DFT results

r2SCAN+U predicts that FeRuSbO₆ (P4₂nm) has a heat of formation of -1.55 eV atom⁻¹.
r2SCAN+U gives CsKNi2F6 (P4/mmm) a maximum local moment m_max of 1.75 μB and an energy of the lowest non-ferromagnetic order relative to the ferromagnetic state of -59 meV per magnetic atom.
a learned potential, on a structure that the potential relaxed and DFT didn't predicts that Cs₃P₇ (P4₁) has a volume after relaxation with a machine-learning interatomic potential instead of DFT of 33.60 Å³/atom, a MLFF formation energy E_form of the MLFF-optimised structure without DFT re-optimisation of -0.476 eV atom⁻¹ and a MLIP energy above competing phases (MLIP-relaxed structure, no DFT relaxation) of 31 meV/atom.
PBE gives Zr2Be4H3 (P-6m2) a total magnetic moment per atom of 0.00 μB per atom.
r2SCAN+U gives LiNi2FeO4 (Pmm2) a heat of formation of -1.56 eV atom⁻¹.
r2SCAN gives GdMg₂Cu₃ (P4/mmm) a volume per atom of 17.2 Å³/atom.
PBE predicts that CaRu₄B₄ (P4₂/n) has a volume per atom of 12.5 Å³/atom.
r2SCAN predicts that GaCrIrO₆ (P4₂nm) has a volume per atom of 10.1 Å³/atom.